Simulation summary

formula; space group; system; functional; remark; result
monoclinic ZrO2; P21/c; Ge on Zr's site next to Ti on Zr's site, charge +1, spin 1/2, about C1 symmetry, nucleus: Ge with 5 O at 1.86 to 1.97 Å, part of the defect, 2.82 Å from the atom with the most spin; PBEsol on HSE06 geometries; a lower, rearranged state exists; "quadrupole coupling eQVzz/h of ⁷³Ge -22.8 MHz; net spin on the atom (in its Voronoi cell) -0.004 electrons"
4H-carborundum; -; B_C-Ge_Si associate, 4H polytype, charge +1, spin 1, on the hexagonal site of Si and the quasi-cubic site of C, about C1 symmetry, nucleus: Ge with 3 C at 1.94 to 1.96 Å and 1 B at 2.04 Å, part of the defect, 2.04 Å from the atom with the most spin; PBEsol on HSE06 geometries; "the ground state is unsure; the sign means little, as η is near 1"; quadrupole coupling eQVzz/h of ⁷³Ge 13.4 MHz
cubic yttrium sesquioxide; Ia-3; Ca_Y-Ge_Y associate, charge +1, spin 1/2, on the Y site with 6 O at a mean 2.28 Å and the Y site with 6 O at a mean 2.28 Å, about C1 symmetry, nucleus: Ge with 4 O at 1.79 to 1.82 Å, part of the defect, 2.93 Å from the atom with the most spin; DD-PBE0 on HSE06 geometries; -; "quadrupole coupling eQVzz/h of ⁷³Ge 21.7 MHz; net spin on the atom (in its Voronoi cell) -0.004 electrons"
rutile germanium(IV) oxide; P4₂/mnm; Y_Ge, charge +1, spin 1, about C2v symmetry, nucleus: Ge with 6 O at 1.83 to 1.98 Å, 1.98 Å from the atom with the most spin, mean of 2 alike; DD-PBE0 on HSE06 geometries; -; "quadrupole coupling eQVzz/h of ⁷³Ge 19.1 MHz; net spin on the atom (in its Voronoi cell) -0.008 electrons"
wurtzite aluminium nitride; -; Ge_Al-Ti_Al associate, charge -1, spin 1/2, about Cs symmetry, nucleus: Ge with 3 N at 1.96 to 1.98 Å and 1 Ti at 2.62 Å, part of the defect, 2.62 Å from the atom with the most spin; DD-PBE0 on HSE06 geometries; -; "quadrupole coupling eQVzz/h of ⁷³Ge 68.1 MHz; net spin on the atom (in its Voronoi cell) 0.029 electrons"
α-aluminum(III) oxide; R-3c; Ca_Al-Ge_Al associate, charge +1, spin 1/2, about C1 symmetry, nucleus: Ge with 6 O at 1.88 to 1.92 Å, part of the defect, 5.3 Å from the atom with the most spin; r2SCAN on HSE06 geometries; -; "quadrupole coupling eQVzz/h of ⁷³Ge -3.49 MHz; net spin on the atom (in its Voronoi cell) 0.000 electrons"
cubic diamond (carbon); -; B_C-Ge_C associate, charge 0, spin 1/2, about C3v symmetry, nucleus: Ge with 3 C at 1.78 Å and 1 B at 1.86 Å, part of the defect, 1.86 Å from the atom with the most spin; r2SCAN on HSE06 geometries; -; "quadrupole coupling eQVzz/h of ⁷³Ge -40.6 MHz; net spin on the atom (in its Voronoi cell) 0.173 electrons"
α-quartz silicon(IV) oxide; P3₂21; Ge_Si-Liᵢ associate, charge 0, spin 1/2, about C1 symmetry, nucleus: Ge with 4 O at 1.78 to 2.01 Å, part of the defect and with the most spin; HSE06; this charge is never the stable one; "quadrupole coupling eQVzz/h of ⁷³Ge -36.2 MHz; field-gradient asymmetry η 0.74; net spin on the atom (in its Voronoi cell) 0.468 electrons; net s spin on the atom (in its PAW sphere) 0.225 electrons; net p spin on the atom (in its PAW sphere) 0.099 electrons; net d spin on the atom (in its PAW sphere) 0.012 electrons"
A-type lanthanum sesquioxide; -; Ge_La-Si_La associate, charge +1, spin 1/2, about C1 symmetry, nucleus: Ge with 3 O at 1.80 to 1.87 Å, part of the defect and with the most spin; PBEsol on HSE06 geometries; this charge is never the stable one; "quadrupole coupling eQVzz/h of ⁷³Ge -23.4 MHz; net spin on the atom (in its Voronoi cell) 0.439 electrons"